formula  space group  theory  net spin moment [μ_B/atom]
TiNb3Co8Al4  Pm-3m  PBEsol  0.44